Calculations on conduction electrons in SrZnOTe [P6_3mc] with HSE06 with spin–orbit coupling yield a 600 K Seebeck coefficient when doped to 1e+18 carriers per cubic centimeter of -397 μV K⁻¹, a 600 K Seebeck coefficient when doped to 1e+19 carriers per cubic centimeter of -210 μV K⁻¹ and a 600 K Seebeck coefficient when doped to 1e+20 carriers per cubic centimeter of -112 μV K⁻¹.
Calculations on La4MnOSe6 [P63mc] with r²SCAN yield a specific heat capacity at room temperature of 0.266 J/(g K).
With r2SCAN+rVV10 and r2SCAN, we obtain for Ba2Ca2P2O [I4/mmm] a mean energy of the longitudinal polar phonons of 36 meV.
With HSE06 with spin–orbit coupling, we obtain for hole carriers in MgZn2(AsO4)2 [P2_1/c] a 600 K Seebeck coefficient when doped to 1e+18 carriers per cubic centimeter of 803 μV K⁻¹, a 600 K Seebeck coefficient when doped to 1e+19 carriers per cubic centimeter of 604 μV K⁻¹, a 600 K Seebeck coefficient when doped to 1e+20 carriers per cubic centimeter of 406 μV K⁻¹ and a 600 K Seebeck coefficient when doped to 1e+21 carriers per cubic centimeter of 205 μV K⁻¹.